First-principles data

* diamond cubic Si, Si_i, charge -1, spin 1/2, about C2v symmetry, nucleus: Si with 4 Si at 2.35 to 2.36 Å, 5.99 Å from the atom with the most spin, mean of 4 alike: DD-PBE0 on HSE06 geometries (remark: probably depends on the cell's size; sensitive to the k-mesh; the isotropic part lacks core polarization) isotropic ²⁹Si hyperfine parameter A_iso -8.64 MHz, silicon-29 dipolar hyperfine coupling constant (A∥ − A_iso)/2 0.08 MHz